θ-Al2O3 [C2/m], F_O–Va_O pair, charge 0, spin 1/2, on the O site with 3 Al at a mean 1.83 Å and the O site with 3 Al at a mean 1.79 Å, about C1 symmetry, nucleus: O with 3 Al at 1.78 to 1.84 Å, 3.39 Å from the atom with the most spin
functional: DD-PBE0 on HSE06 geometries
¹⁷O isotropic hyperfine coupling constant: -45.2 MHz
axial component of the ¹⁷O hyperfine tensor, (A∥ − A_iso)/2: -3.97 MHz
CQ(¹⁷O): 2.69 MHz
Voronoi atomic spin population ρ: 0.032 electrons